DFT results

hybrid DFT (HSE06) predicts that Nb2RuCu3 [P63/mmc, no. 194] has a near-Fermi-level density of states (DOS, window half-width ≈ 0.4 eV) of 0.644 states/eV per atom, an arithmetic mean of the Voigt and Reuss shear moduli of 46.49 GPa, an aggregate Young's modulus Y (VRH) of 129.1 GPa, an elastic constant C11 of 266.4 GPa, an elastic constant C12 of 224.9 GPa and an elastic constant C13 of 116.4 GPa.